Simulation summary

Within LAK ΔSCF on r2SCAN geometries, an In atom (neighbours O at 2.09, 2.11, 2.17, 2.18, 2.21 and 2.47 Å; nearest metal Zn at 2.77 Å) in amorphous InGaZnO4 of low density (5.53 g/cm³) (defect-free, quenched sample 2) (remark: not checked against measurements; a learned potential made the glass) is found to have a XPS chemical shift ΔE_b of the In 3d level relative to its mean in the defect-free film of 0.18 eV. Within HSE06 ΔSCF on r2SCAN+rVV10 geometries, a Si atom (bonded to 2 Cl, and to O of the surface) of intact adsorbed SiCl2 on a-SiO₂ functionalized with OH at 4.1 groups/nm² (surface concentration Γ = 0.69 nm⁻²) (remark: its lab check passed, but had no case like this; one small patch, and a learned potential made the glass; the surface is metastable, as it has a lower form; at best metastable, as a reacted form is lower) is found to have a Si 2p3/2 core-level binding energy (CLBE, from the surface's pre-adsorption vacuum level, aligned to one measured peak) of 108.00 eV and a Si 2p3/2 binding energy shift relative to the substrate peak of -0.91 eV.